First-principles data

We ran DFT (PBE) on Hf4Co7Ge6 (space group Im-3m) and found that its computed bandgap is 0.00 eV.
We ran hybrid DFT (HSE06) on F4LiMn (space group P21/c) and found that its computed direct gap Eg^dir is 4.24 eV.
When claudetite (diarsenic trioxide) (space group P21/c) is calculated with r2SCAN+rVV10, the magnetization M is 0.00 μB per atom.
We ran the RPA on formation and cohesion (on PBEsol's orbitals) on sodium metaaluminate (space group Pna21) and found that its formation energy in the random phase approximation is -2.84 eV/atom and its cohesive energy in the random-phase approximation is 5.10 eV/atom. Experimentally, it has a formation enthalpy of -1136 kJ/mol, or -2.9434 eV/atom (298 K).
When Gd2Si2Zn (space group P4/mbm) is calculated with DFT (r2SCAN), the energy above the convex hull of competing phases is 84 meV per atom.
We ran r2SCAN+rVV10 on CdCl2-type nickel diiodide (space group R-3m) and found that its ρ is 5.92 g/cm^3, its energy above the convex hull of competing phases is -180 meV per atom and its energy of cohesion is 2.94 eV/atom. When it is measured, the density is 5.834 g/cm³ (hexagonal) and the cohesive energy is 2.48 eV per atom (heats of formation).
When Mg2P2Zn (space group P3m1) is calculated with HSEsol, the enthalpy of formation is -0.61 eV/atom.
When B2Ir5Tm2 (space group R-3m) is calculated with DFT (PBE), the bulk modulus B0 is 222 GPa.